Calculated properties

Na3Nb2S11 in C2/c; DFT (PBEsol); first-shell ⟨d⟩ at the Na site: 3.341 Å